DFT results

the reaction Ru(acac)2(CO)2(g) + 2 CH3OH(g) → Ru(s) + 9/2 C2H4(g) + 3 CO2(g) + 2 HCHO(g) (acac: acetylacetonate) was studied in CCSD(T) with measured sublimation enthalpies, where its reaction enthalpy at 298 K equals 3.47 eV.